DFT results

According to DFT-r2SCAN, ScF (Fm-3m, no. 225) (spin polarisation off) has a calculated band-gap energy of 0.0 eV.

According to DFT-r2SCAN, CuCd6 (Cmcm, no. 63) has a heat of formation of 0.0 eV atom⁻¹.

According to DFT-PBEsol, Cu15Te8 (P3m1) has an incompressibility of 65 GPa.

According to r²SCAN+U, scheelite LuCrO4 has a calculated smallest direct gap of 0.91 eV.

At the RPBE level, a (1 0 0) slab of BiPtTe (P213, no. 198) shows a RPBE ΔE_ads(*H) of -0.16 eV, a *OOH adsorption energy ΔE from RPBE of 4.07 eV and an energy of adsorption of H minus that of OOH using the Hammer–Hansen–Nørskov revised PBE (RPBE) functional of -4.23 eV.

According to DFT-r2SCAN, an isolated Nb impurity in FeB-type HfSi has a Nb solution energy E_sol of -1.17 eV, a dissolution energy of niobium at saturation of 0.32 eV and a volume change per Nb solute atom of -3.5 Å³.

At the r²SCAN+rVV10 level, FeTa2S6 (Cm, no. 8) shows a calculated smallest direct gap of 1.47 eV.

At the r²SCAN+rVV10 level, a (1 3 -1) slab of CsYI4 (C2/c, no. 15) shows a specific surface energy of 0.2 J m-2.

At the r²SCAN+rVV10 level, zinc-blende BeS shows a magnetization M of 0.0 μB per atom.

At the DFT-HSE06 level, NaLaP2S6 (P-31c, no. 163) shows a calculated smallest direct gap of 3.62 eV.

At the DFT-r2SCAN level, La8Hf15CoIr16 (P-4m2) shows a maximum on-site magnetic moment of 2.09 μ_B, a magnetisation μ_0M of 0.00 T, a Fermi-level spin polarization magnitude of 0.00 % and an energy change from FM to the most stable non-FM ordering of -5 meV per magnetic atom.

According to DFT-r2SCAN, ZrGe2O6 (P-31m) has a magnetization M of 0.0 μB per atom.

At the r²SCAN+U+rVV10 level, Na3NbO4 (Pmn21, no. 31) (spin polarisation off) shows a calculated band-gap energy of 4.7 eV.

At the DFT-r2SCAN level, MnN (F-43m, no. 216) shows a heat of formation of -0.4 eV atom⁻¹.

According to DFT-r2SCAN, K4Sn3Se8 (Ccce) has an electronic dielectric permittivity ε_el (r2SCAN meta-GGA) of 5.08.

According to DFT-r2SCAN, β-CoO2H has a magnetization M of 0.0 μB per atom.

At the DFT-HSE06 level, In16SbAs15 (I-43m, no. 217) shows a calculated band-gap energy of 0.4 eV.

According to DFT-r2SCAN, the (001) surface of Sr3Si4 (Immm) has a specific surface energy of 0.5 J m-2.

According to r²SCAN+rVV10, Mg3Ga2Se6 (C2) has a heat of formation of -1.1 eV atom⁻¹.

According to DFT-HSE06, K2PtSe2 (Immm) has a calculated band-gap energy of 2.0 eV.

At the DFT-r2SCAN level, CdGa4As4Se (R3m, no. 160) shows an incompressibility of 67 GPa.

At the DFT-r2SCAN level, a neutral Rh vacancy in Cr3Rh7 (C2/m) (Rh-rich) shows an energy of formation of 2.0 eV.

At the r²SCAN+rVV10 level, CuTeSeCl (P21/c, no. 14) shows a magnetization M of 0.0 μB per atom.

At the DFT-r2SCAN level, D019 Ti3Ga (P63/mmc) shows a modulus of rigidity of 57.5 GPa and a tensile modulus of 148 GPa.